First-principles data

aminated monoclinic HfO2(001), with 3.8 bridging NH2 and 3.8 bridging OH per nm², reaction O-H* + MoF6 → O-MoF5* + HF, 1.06 nm² cell, gas at 10 Pa
functional: transition-state theory on optB88-vdW//r2SCAN+rVV10
remark: not checked against measurements; the slab has a lower form
EA (Arrhenius) for volatile product desorption at 250 °C: 0.59 eV
250 °C desorption rate constant of the gaseous product, as log10(k/s⁻¹): 10.7

H-covered Si0.5Ge0.5(100)-(2×1) in which both atoms of every dimer carry one H each, MoF6 adsorbed, 1.22 nm² of surface per supercell
functional: transition-state theory on rev-vdW-DF2//r2SCAN+rVV10
remark: not checked against measurements; an electron probably moves on adsorption; one random arrangement of the alloy
activation energy for molecular desorption from the Arrhenius equation at 250 °C: 0.49 eV
log10(k_des/s⁻¹) for molecular desorption at 150 °C: 8.9
log10(k_des/s⁻¹) for molecular desorption at 250 °C: 10.1
log10(k_des/s⁻¹) for molecular desorption at 350 °C: 10.8
log10(k_des/s⁻¹) for molecular desorption at 450 °C: 11.3

amorphous MoO3 with 4.1 OH·nm⁻² representing the native oxide on molybdenum, following the surface reaction O-H* + MoO2Br2 → O-MoO2Br* + HBr, reaction MoO2Br* + H2 → MoHO2* + HBr, surface cell area 1.46 nm², p = 10 Pa
functional: transition-state theory on optB88-vdW//r2SCAN+rVV10
remark: not checked against measurements; one patch of a glass that a learned potential made; the precursor's own reaction is doubtful
Arrhenius activation energy referenced to the adsorbed state at 250 °C: 1.30 eV
log10 of the first-order rate constant for reaction of the adsorbed species, in s⁻¹, at 250 °C: -3.0
log10(k_rev/s⁻¹) at 250 °C: 10.1
EA (Arrhenius) for volatile product desorption at 250 °C: 0.29 eV
250 °C desorption rate constant of the gaseous product, as log10(k/s⁻¹): 11.9
log10 of the reaction probability per surface collision at 250 °C: -15.1

c(2×2)-Cl phase on Cu(100), half a monolayer in the fourfold hollow sites, reaction MoO2Cl2 → MoO2Cl2 (which only trades Cl with the surface, and is left with no bond to it), surface cell area 1.01 nm², p = 10 Pa
functional: transition-state theory on rev-vdW-DF2//r2SCAN+rVV10
remark: this method missed its lab check on sticking probabilities; a higher saddle may lie on the way; a product has no bond to the surface, and might desorb; the product can fall back, so it assumes a further step that takes 1 s; the saddle may be that of another motion
log10(r_net / s⁻¹) per site at 150 °C, competing reactions neglected: -9.3
log10(r_net / s⁻¹) per site at 250 °C, competing reactions neglected: -9.9
log10(r_net / s⁻¹) per site at 350 °C, competing reactions neglected: -10.3
log10(r_net / s⁻¹) per site at 450 °C, competing reactions neglected: -10.6

α-cristobalite SiO2(101) surface with 4.9 NH2 groups per nm², reaction N-H* + HfCp(NMe2)3 → N-Hf(NMe2)3* + CpH (HfCp(NMe2)3 = (cyclopentadienyl)tris(dimethylamido)hafnium), 1.63 nm² of surface per supercell
functional: HSE06-D3(BJ)//r2SCAN+rVV10
remark: not checked against measurements; the slab has a lower form; the surface is metastable, as it has a lower form
reaction energy with the products still adsorbed, referenced to the separated reactants: -0.45 eV
reaction energy from the separated reactants to the separated products: 0.01 eV
by-product desorption energy: 0.46 eV

bare Ru(0001) surface, reaction C5H7N2* + H2 → IMe + H* at a full inhibitor layer of 1,3-dimethylimidazol-2-ylidene (bound by IMe → C5H7N2* + ½ H2; 3.8 per nm²), surface cell area 1.57 nm², p = 10 Pa
functional: transition-state theory on optB88-vdW//r2SCAN+rVV10
remark: r2SCAN+rVV10 missed its lab check on layers' densities and losses; a barrierless path may exist; the loss may only thin the layer; the saddle may be that of another motion
log10(r_net / s⁻¹) per site at 150 °C, competing reactions neglected: -8.8
log10(r_net / s⁻¹) per site at 250 °C, competing reactions neglected: -5.3
log10(r_net / s⁻¹) per site at 350 °C, competing reactions neglected: -3.1
log10(r_net / s⁻¹) per site at 450 °C, competing reactions neglected: -1.5

wurtzite CoO(0001) with 5.7 bridging OH per nm² (a model of cobalt's native oxide), bis(ethylcyclopentadienyl)ruthenium adsorbed on a full inhibitor layer of 3-hexyne (bound by hexyne + H* → C6H11*; 2.8 per nm²), less one molecule per cell,, 1.40 nm² cell
functional: optB88-vdW//r2SCAN+rVV10
remark: not checked against measurements; this method nearly closes the oxide's gap
adsorption energy for molecular (undissociated) adsorption, negative if favourable: -1.17 eV

amorphous Al2O3 with 7.2 OH/nm², diethylzinc adsorbed on a full inhibitor layer of aniline (bound by aniline + OH* → C6H6N* + H2O; 4.5 per nm²), surface cell area 1.11 nm², p = 10 Pa
functional: transition-state theory on r2SCAN+rVV10
remark: not checked against measurements; one patch of a glass that a learned potential made; the slab has a lower form; with estimated vibrations
log10 θeq of the intact molecule at 250 °C, neglecting reactions: -9.0

clean TiN(100), Mo(CO)6 adsorbed on a full inhibitor layer of pivalic acid (bound by tBuCOOH → C5H9O2* + ½ H2; 3.9 per nm²), less one molecule per cell,, 1.78 nm² of surface per supercell
functional: optB88-vdW//r2SCAN+rVV10
remark: not checked against measurements; its electronic state is in doubt
adsorption energy for molecular (undissociated) adsorption, negative if favourable: -0.55 eV

amorphous Si3N4 with surface densities of 4.3 NH2 and 4.3 NH per nm², reaction [C4H10O3Si]H* + MoCl5 → [C4H10O3Si]MoCl4* + HCl at a full inhibitor layer of butyltrihydroxysilane (bound by Si(nBu)(OH)3 + NH2* → SiC4H11O3* + NH3; 3.4 per nm²), 1.16 nm² of surface per supercell
functional: rev-vdW-DF2//r2SCAN+rVV10
remark: not checked against measurements; its edge-sharing tetrahedra may be unusually reactive; one patch of a glass that a learned potential made; the slab has a lower form
reaction energy with the products still adsorbed, referenced to the separated reactants: 0.16 eV
reaction energy from the separated reactants to the separated products: 0.20 eV

pristine cubic TaN(100), distorted, reaction HfCl4 → HfCl3* + Cl* at a full inhibitor layer of pyridine (bound by pyridine → C5H4N* + ½ H2; 5.2 per nm²), 1.54 nm² of surface per supercell
functional: r2SCAN+rVV10
remark: not checked against measurements; the ideal slab's distortion is peculiar to this cell; the reference layer relaxed to a lower form
reaction energy with the products still adsorbed, referenced to the separated reactants: 1.38 eV

bare Co(0001) surface, H2O adsorbed on a full inhibitor layer of 3-hexyne (bound by hexyne → C6H9* + ½ H2; 3.4 per nm²), 1.47 nm² of surface per supercell
functional: rev-vdW-DF2//r2SCAN+rVV10
remark: r2SCAN+rVV10 missed its lab check on layers' densities and losses
adsorption energy for molecular (undissociated) adsorption, negative if favourable: -0.19 eV

hydroxylated m-ZrO2(-111) with 4.5 × 10¹⁴ bridging OH/cm², reaction [C4H10O3P]H* + Ru(EtCp)2 → [C4H10O3P]Ru(EtCp)* + EtCpH (Ru(EtCp)2 = bis(ethylcyclopentadienyl)ruthenium) at a full inhibitor layer of butylphosphonic acid (bound by BuPO3H2 + OH* → PC4H10O3* + H2O; 4.5 per nm²), less one molecule per cell,, surface cell area 1.33 nm², p = 10 Pa
functional: transition-state theory on optB88-vdW//r2SCAN+rVV10
remark: not checked against measurements; the reference layer relaxed to a lower form; with estimated vibrations
250 °C desorption rate constant of the gaseous product, as log10(k/s⁻¹): 7.5

bare W(110) surface, reaction MoCl5 → MoCl4* + Cl* at a full inhibitor layer of benzoic acid (bound by PhCOOH → C7H5O2* + ½ H2; 2.0 per nm²), less one molecule per cell,, surface cell area 1.48 nm², p = 10 Pa
functional: transition-state theory on optB88-vdW//r2SCAN+rVV10
remark: not checked against measurements; from a constrained structure, not a true saddle; the product can fall back, so it assumes a further step that takes 1 s; with estimated vibrations
log10(r_net / s⁻¹) per site at 250 °C, competing reactions neglected: 1.5
log10(r_net / s⁻¹) per site at 400 °C, competing reactions neglected: 1.3
log10(r_net / s⁻¹) per site at 550 °C, competing reactions neglected: 1.3

amorphous TiO2 with 4.1 OH per nm², carrying the product of O-H* + Mo(NtBu)2(NMe2)2 → O-Mo(NtBu)2(NMe2)* + HNMe2, reaction Mo(NtBu)2(NMe2)* + H2 → MoH(NtBu)2* + HNMe2 (with further changes of bonds), 1.46 nm² cell
functional: r2SCAN+rVV10
remark: one patch of a glass that a learned potential made; other bonds change too; the precursor's own reaction is doubtful
dTS(H–N) of the bond formed in the reaction: 1.52 angstrom
dTS(Mo–H) of the bond formed in the reaction: 1.88 angstrom
transition-state distance of the cleaved H-H bond: 0.92 angstrom
Mo–N separation at the saddle point for the bond that breaks: 2.43 angstrom
lower bound on ν_imag of the transition state: 787 1/cm
ZPE correction to the transition-state energy, relative to the separated reactants: 0.15 eV

NH2/H-terminated Si(100)-(2×1) (one of each per dimer, all NH2 on the same side of the dimer row), bis(ethylcyclopentadienyl)ruthenium adsorbed on a full inhibitor layer of butanethiol (bound by BuSH + NH2* → C4H9S* + NH3; 3.4 per nm²), less one molecule per cell,, surface cell area 1.18 nm², p = 10 Pa
functional: transition-state theory on rev-vdW-DF2//r2SCAN+rVV10
remark: not checked against measurements; crowded by its periodic images; with estimated vibrations
log10 θeq of the intact molecule at 250 °C, neglecting reactions: -5.0

bare Rh(111) surface, reaction Ru(tmm)(CO)3 → C7H5O3Ru* + H* (by C-H scission; Ru(tmm)(CO)3 = tricarbonyl(trimethylenemethane)ruthenium) at a full inhibitor layer of aniline (bound by aniline → C6H6N* + ½ H2; 3.0 per nm²), 0.99 nm² of surface per supercell
functional: r2SCAN+rVV10
remark: not checked against measurements; r2SCAN+rVV10's magnetism here may be an artefact
transition-state energy referenced to the reactants at infinite separation: 1.16 eV
activation energy Ea referenced to the adsorbed state: 1.96 eV
shift of the transition-state energy by the inhibitor, inhibited less uninhibited surface, each at its best site: 4.68 eV
reaction energy with the products still adsorbed, referenced to the separated reactants: 0.72 eV

bare Mo(110) surface, reaction [C6H13S]* + MoCl5 → Cl* + [C6H13S]MoCl4* at a full inhibitor layer of hexanethiol (bound by HexSH → C6H13S* + ½ H2; 5.9 per nm²), less one molecule per cell,, 1.54 nm² of surface per supercell
functional: optB88-vdW//r2SCAN+rVV10
remark: not checked against measurements; the reference layer relaxed to a lower form; the top may be a constrained point on the way into the layer
transition-state energy referenced to the reactants at infinite separation: -0.64 eV

disordered RuO2 layer on Ru(0001), with 3.8 OH per nm² (a model of ruthenium's native oxide), reaction C6H6N* + H2 → aniline + H* at a full inhibitor layer of aniline (bound by aniline + OH* → C6H6N* + H2O; 3.8 per nm²), 1.57 nm² cell, gas at 10 Pa
functional: transition-state theory on r2SCAN+rVV10
remark: this method missed its lab check on layers' densities and losses; its electronic state is in doubt; one patch of a glass that a learned potential made
log10(r_net / s⁻¹) per site at 150 °C, competing reactions neglected: -4.1
log10(r_net / s⁻¹) per site at 250 °C, competing reactions neglected: -2.3
log10(r_net / s⁻¹) per site at 350 °C, competing reactions neglected: -1.5
log10(r_net / s⁻¹) per site at 450 °C, competing reactions neglected: -1.0